Compound, Symmetry, Method, Orbital-resolved DOS at EF for Zr 4d (eV⁻¹ per Zr atom), Orbital-resolved DOS at EF for Ni 3d (eV⁻¹ per Ni atom), Orbital-resolved DOS at EF for Au 5d (eV⁻¹ per Au atom)
Zr₆NiAu₂, "P6̄2m, hexagonal", r2SCAN, 1.47, 0.46, 0.18